Simulation summary

NbTa₂Si₂ (1 0 0) in P4/mbm, 6.7 Å film by MS-B86bl → E_vac − E_F 4.34 eV
CoIrSc₂ (1 1 0) in Fm3̄m, 4.4 Å film by PBEsol+SOC → E_vac − E_F 3.76 eV